## tetragonal RuO<sub>2</sub> (P4<sub>2</sub>/mnm, tetragonal), migration of the S interstitial, highest-D direction, nearly independent of orientation
PBEsol + harmonic transition-state theory on rescaled r2SCAN geometries and vibrations results
remark: not checked against measurements; run without spin, though r2SCAN would give the crystal moments; a lower path may have been missed; most of the impurity would be trapped at vacancies, so a measured diffusivity would be lower
log10 of the diffusivity in m²/s (100 °C): -20.5
log10 of the diffusivity in m²/s (400 °C): -14.2
log10 of the diffusivity in m²/s (800 °C): -11.2
activation energy of diffusion (Arrhenius slope at 400 °C): 1.07 eV
log10 of the diffusion prefactor D0 in m²/s (400 °C): -6.2

## trigonal Ta<sub>2</sub>C (P-3m1, trigonal), migration of the O interstitial, direction of maximum diffusivity, which lies in the (001) plane
r2SCAN + harmonic transition-state theory results
remark: not checked against measurements; one saddle of the network is mostly a move of host atoms, with an assumed prefactor
log10 of the diffusivity in m²/s (100 °C): -30.6
log10 of the diffusivity in m²/s (400 °C): -19.8
log10 of the diffusivity in m²/s (800 °C): -14.8
activation energy of diffusion (Arrhenius slope at 400 °C): 1.80 eV
log10 of the diffusion prefactor D0 in m²/s (400 °C): -6.4

## cubic Mo<sub>3</sub>Si (Pm-3n, cubic), migration of the Cl interstitial
r2SCAN + harmonic transition-state theory results
remark: not checked against measurements; one hop wasn't confirmed by a DFT saddle, so a barrier may be higher; most of the impurity would be trapped at vacancies, so a measured diffusivity would be lower
log10 of the diffusivity in m²/s (100 °C): -10.7
log10 of the diffusivity in m²/s (400 °C): -9.0
log10 of the diffusivity in m²/s (800 °C): -8.3
activation energy of diffusion (Arrhenius slope at 400 °C): 0.26 eV
log10 of the diffusion prefactor D0 in m²/s (400 °C): -7.1

## NiSi (Pnma), O migration by the interstitial mechanism, in the fastest direction, along [010]
r2SCAN+rVV10 + harmonic transition-state theory on rescaled r2SCAN geometries and vibrations results
remark: not checked against measurements
log10 of the diffusivity in m²/s (100 °C): -13.4
log10 of the diffusivity in m²/s (400 °C): -10.4
log10 of the diffusivity in m²/s (800 °C): -9.1
activation energy of diffusion (Arrhenius slope at 400 °C): 0.48 eV
log10 of the diffusion prefactor D0 in m²/s (400 °C): -6.8

## hexagonal Hf (P6<sub>3</sub>/mmc, hexagonal), migration of the Cl interstitial, direction of maximum diffusivity, which lies in the (001) plane
r2SCAN+rVV10 + harmonic transition-state theory on rescaled r2SCAN geometries and vibrations results
remark: not checked against measurements
log10 of the diffusivity in m²/s (100 °C): -34.1
log10 of the diffusivity in m²/s (400 °C): -21.6
log10 of the diffusivity in m²/s (800 °C): -15.7
activation energy of diffusion (Arrhenius slope at 400 °C): 2.10 eV
log10 of the diffusion prefactor D0 in m²/s (400 °C): -5.8

## hexagonal NbB<sub>2</sub> (P6/mmm, hexagonal), migration of the F interstitial, direction of maximum diffusivity, which lies in the (001) plane
r2SCAN+rVV10 + harmonic transition-state theory on rescaled r2SCAN geometries and vibrations results
remark: not checked against measurements; the real crystal is probably full of vacancies, unlike this ideal one; most of the impurity would be trapped at vacancies, so a measured diffusivity would be lower
log10 of the diffusivity in m²/s (100 °C): -12.7
log10 of the diffusivity in m²/s (400 °C): -10.1
log10 of the diffusivity in m²/s (800 °C): -8.9
activation energy of diffusion (Arrhenius slope at 400 °C): 0.43 eV
log10 of the diffusion prefactor D0 in m²/s (400 °C): -6.9

## Re (P63/mmc), F migration by the interstitial mechanism, in the slowest direction, within the (001) plane
r2SCAN+rVV10 + harmonic transition-state theory on rescaled r2SCAN geometries and vibrations results
remark: not checked against measurements; most of the impurity would be trapped at vacancies, so a measured diffusivity would be lower; reaching this path from the most stable site may cost more
log10 of the diffusivity in m²/s (100 °C): -27.4
log10 of the diffusivity in m²/s (400 °C): -17.9
log10 of the diffusivity in m²/s (800 °C): -13.6
activation energy of diffusion (Arrhenius slope at 400 °C): 1.57 eV
log10 of the diffusion prefactor D0 in m²/s (400 °C): -6.2

## an extra He atom in amorphous Ta36Si14N50, mean over cells, no tunneling
PBEsol + harmonic transition-state theory on rescaled r2SCAN geometries and vibrations results
remark: not checked against measurements; a cell of the glass isn't fully settled; the settled glass's own saddles weren't calculated, which makes the barrier unsure; the glass itself settled at a site, which makes this unsure; a most stable site has a host atom moved to another place, and a lower one may have been missed; for H in metallic glasses such barriers are mostly above the measured ones; a learned potential made the glass; may be off by several orders of magnitude
log10 of the diffusivity in m²/s (25 °C): -49.2
log10 of the diffusivity in m²/s (100 °C): -40.7
log10 of the diffusivity in m²/s (400 °C): -25.5

## tetragonal Ti<sub>2</sub>N (P4<sub>2</sub>/mnm, tetragonal), migration of the Br interstitial, along [001], the fastest diffusion direction
RPBE + harmonic transition-state theory on rescaled r2SCAN geometries and vibrations results
remark: not checked against measurements; the small cell strains the saddle, raising its energy; one saddle of the network is mostly a move of host atoms, with an assumed prefactor; rough, as the barrier is comparable to kT
log10 of the diffusivity in m²/s (100 °C): -8.7
log10 of the diffusivity in m²/s (400 °C): -8.2
log10 of the diffusivity in m²/s (800 °C): -7.9
activation energy of diffusion (Arrhenius slope at 400 °C): 0.09 eV
log10 of the diffusion prefactor D0 in m²/s (400 °C): -7.5

## TiAlN2 (I41/amd), He migration by the interstitial mechanism, in the slowest direction, within the (001) plane
RPBE + harmonic transition-state theory on rescaled r2SCAN geometries and vibrations results
remark: not checked against measurements; most of the impurity would be trapped at vacancies, so a measured diffusivity would be lower
log10 of the diffusivity in m²/s (100 °C): -10.9
log10 of the diffusivity in m²/s (400 °C): -9.1
log10 of the diffusivity in m²/s (800 °C): -8.3
activation energy of diffusion (Arrhenius slope at 400 °C): 0.28 eV
log10 of the diffusion prefactor D0 in m²/s (400 °C): -7.0

## orthorhombic TiSi<sub>2</sub> (Cmcm, orthorhombic), migration of the C interstitial, along [001], the fastest diffusion direction
r2SCAN+rVV10 + harmonic transition-state theory on rescaled r2SCAN geometries and vibrations results
remark: not checked against measurements; most of the impurity would be trapped at vacancies, so a measured diffusivity would be lower
log10 of the diffusivity in m²/s (100 °C): -28.7
log10 of the diffusivity in m²/s (400 °C): -18.4
log10 of the diffusivity in m²/s (800 °C): -13.7
activation energy of diffusion (Arrhenius slope at 400 °C): 1.69 eV
log10 of the diffusion prefactor D0 in m²/s (400 °C): -5.7

## Nb2N (P-31m), F migration by the interstitial mechanism, in the slowest direction, along [001]
PBEsol + harmonic transition-state theory on rescaled r2SCAN geometries and vibrations results
remark: not checked against measurements; the barrier for three-dimensional diffusion is at rougher settings; one hop wasn't confirmed by a DFT saddle, so a barrier may be higher
log10 of the diffusivity in m²/s (100 °C): -24.9
log10 of the diffusivity in m²/s (400 °C): -16.8
log10 of the diffusivity in m²/s (800 °C): -13.0
activation energy of diffusion (Arrhenius slope at 400 °C): 1.34 eV
log10 of the diffusion prefactor D0 in m²/s (400 °C): -6.7